Computed values

compound, space group, functional, result
CaCl8Na2Pu, #10, r2SCAN+rVV10, m(Pu) 3.87 Bohr magnetons
CeP2S7Tl, #14, r2SCAN+rVV10, m(Ce) 0.98 Bohr magnetons
FeNi14Sb, #123, r²SCAN, m(Fe) 3.22 Bohr magnetons
Rh2Cm5O12, C2/m, r²SCAN, m(Rh) -0.51 Bohr magnetons
CrIrO6Tl, #149, r²SCAN, m(Cr) 1.94 Bohr magnetons; m(Ir) -0.87 Bohr magnetons; m(O) -0.17 Bohr magnetons
CuPtSbO6, P-31c, r²SCAN, m(Cu) 0.87 Bohr magnetons; m(Pt) 0.18 Bohr magnetons; m(O) 0.15 Bohr magnetons
CrO6V2, #12, r2SCAN+U, m(Cr) 2.55 Bohr magnetons; m(V) 0.44 Bohr magnetons
MnCo3C, Pm-3m, r²SCAN, m(Mn) 3.89 Bohr magnetons; m(Co) 1.28 Bohr magnetons
CrGeHf, #189, r²SCAN, m(Hf) -0.27 Bohr magnetons; m(Cr) 2.40 Bohr magnetons
Mg14MnZn, #38, r²SCAN, m(Mn) 4.24 Bohr magnetons; m(Zn) -0.03 Bohr magnetons
Rb2CrBrCl3, Aea2, r2SCAN+U+rVV10, m(Cr) 3.47 Bohr magnetons
Cl6GaNaPa, #163, r2SCAN+rVV10, m(Pa) 0.93 Bohr magnetons
Br6HgTl2U, #1, r2SCAN+U, m(U) 1.97 Bohr magnetons
F6NaScV, #102, r2SCAN+U, m(V) 2.29 Bohr magnetons
Cr2MgMn4O12, #5, r2SCAN+U+rVV10, m(Cr) 2.36 Bohr magnetons
PuCm2O6, P-3m1, r²SCAN, m(Pu) 2.95 Bohr magnetons; Cm magnetic moment 6.12 Bohr magnetons